Simulation summary

1. Pr5Rh4Sn10 (space group P4/mbm), 119Sn Mössbauer spectrum: DFT-r2SCAN mean isomer shift against CaSnO3 or SnO2 1.93 mm/s
2. SrY₂Sn₉ (space group P4/mmm, No. 123), 119Sn Mössbauer resonance: DFT-r2SCAN mean isomer shift against CaSnO3 or SnO2 2.52 mm/s
3. ScHfAg₂Sn₂ (space group P3m1, No. 156), 119Sn Mössbauer resonance: DFT-r2SCAN mean isomer shift against CaSnO3 or SnO2 1.61 mm/s
4. SnF₃ (space group Fm-3m, No. 225), 119Sn Mössbauer resonance: DFT-r2SCAN mean isomer shift against CaSnO3 or SnO2 2.20 mm/s
5. Sr₃Pd₂Sn₄ (space group C2/m, No. 12), 119Sn Mössbauer resonance: DFT-r2SCAN mean isomer shift against CaSnO3 or SnO2 2.07 mm/s
6. CeNiSn2 (space group Cmcm), 119Sn Mössbauer spectrum: DFT-r2SCAN mean isomer shift against CaSnO3 or SnO2 1.78 mm/s
7. Ca₂MgPt₄Sn₃ (space group P-4m2, No. 115), 119Sn Mössbauer resonance: DFT-r2SCAN mean isomer shift against CaSnO3 or SnO2 1.60 mm/s
8. LaAgSn2Se4 (space group P2/m), 119Sn Mössbauer spectrum: r²SCAN+rVV10 mean isomer shift against CaSnO3 or SnO2 3.91 mm/s
9. La₂NiRh₄Sn₃ (space group P-4m2, No. 115), 119Sn Mössbauer resonance: DFT-r2SCAN mean isomer shift against CaSnO3 or SnO2 1.70 mm/s
10. IrZnSn₄ (space group C2/m, No. 12), 119Sn Mössbauer resonance: DFT-r2SCAN mean isomer shift against CaSnO3 or SnO2 2.33 mm/s
11. Ba₂Pd₄InSn₃ (space group P-4m2, No. 115), 119Sn Mössbauer resonance: DFT-r2SCAN mean isomer shift against CaSnO3 or SnO2 1.92 mm/s
12. Gd₂YNiPt₂Sn₃ (space group Amm2, No. 38), 119Sn Mössbauer resonance: DFT-r2SCAN mean isomer shift against CaSnO3 or SnO2 1.70 mm/s